Simulation summary

Within HSE06 (partly with r²SCAN force constants) + T-matrix and Boltzmann transport, lithium at an interstitial site in 4H-SiC in P63mc, hexagonal (4H polytype, charge +1, no free-carrier scattering, 1e20 defects/cm³, averaged over directions) (remark: the same calculation in r2SCAN missed its lab check on dopants that give free carriers; the defect's scattering is probably a little low) is found to have a 200 K lattice thermal conductivity of 763 W/m-K, a 400 K lattice thermal conductivity of 253 W/m-K and a 600 K lattice thermal conductivity of 153 W/m-K.

Within r²SCAN + T-matrix and Boltzmann transport, nitrogen on the oxygen site in MgO (neutral, 1 unpaired electron, 1e20 defects/cm³) (remark: this method missed its lab check; leaves out scattering by the defect's spin or reorientation; the change in the bonds probably reaches beyond the atoms calculated) is found to have a 200 K lattice thermal conductivity of 65.5 W/m-K, a 400 K lattice thermal conductivity of 33.2 W/m-K and a 600 K lattice thermal conductivity of 21.6 W/m-K.

Within r²SCAN + T-matrix and Boltzmann transport, a vacancy on N's site in wurtzite AlN in P63mc (charge +1, no free-carrier scattering, 1e20 defects/cm³, averaged over directions) (remark: this method missed its lab check on dopants that give free carriers; the defect's scattering is probably a little low; a lower structure may have been missed; this charge state may not be the stable one) is found to have a 200 K lattice thermal conductivity of 295 W/m-K, a 400 K lattice thermal conductivity of 137 W/m-K and a 600 K lattice thermal conductivity of 93.3 W/m-K.